When Ti3VO6 (space group R3, rhombohedral) is calculated with DFT (PBE), the mean atomic volume is 10 Å³/atom. We ran DFT (PBEsol) on wurtzite CdSe (space group P63mc) (+0.75% biaxial strain in the (0001) plane) and found that its strain perpendicular to the (0001) plane is -0.683 %.